{"formula": "2H-gold", "xc": "LDA", "remark": "doubtful: it includes the strain energy of another functional's geometry", "energy relative to fcc [meV/atom]": 3.57}
{"formula": "strontium (Sr)", "sg": "Im3̄m", "xc": "RPA@r²SCAN", "energy relative to fcc [meV/atom]": 15.70}
{"formula": "dhcp palladium", "xc": "PBEsol", "energy relative to fcc [meV/atom]": 13.06}
{"formula": "Pt", "sg": "P63/mmc", "xc": "LDA (VWN)", "remark": "doubtful: it includes the strain energy of another functional's geometry", "energy relative to fcc [meV/atom]": 30.51}
{"formula": "rhodium (Rh)", "sg": "R3̄m", "xc": "HSE06", "remark": "doubtful: it includes the strain energy of another functional's geometry", "energy relative to fcc [meV/atom]": 65.78}
{"formula": "hcp Pb", "sg": "P63/mmc", "case": "started as hcp", "xc": "WC", "remark": "doubtful: it includes the strain energy of another functional's geometry", "energy relative to fcc [meV/atom]": 6.19}
{"formula": "calcium (Ca)", "sg": "Im3̄m", "xc": "PET-OMAD-S (machine-learned potential)", "energy relative to fcc [meV/atom]": 8.00}